Computed values

| formula | functional | Ta-Cl bond length in the first product (bond formed by the reaction) [angstrom] | BO_Mayer(Ta–Cl) of the new bond in product 1 | q_Hirshfeld(Ta) in product 1 [e] | length of the newly formed Si–F bond in the second product [angstrom] | Mayer's bond order for the new silicon-fluorine bond in the second-listed product | Hirshfeld charge on Si in the second product [e] |
|---|---|---|---|---|---|---|---|
| bimolecular gas-phase exchange TaF₅ + SiCl(CH₃)₃ → TaClF₄ + SiF(CH₃)₃ | ωB97X-D3(BJ) | 2.27 | 1.19 | 0.93 | 1.62 | 1.07 | 0.45 |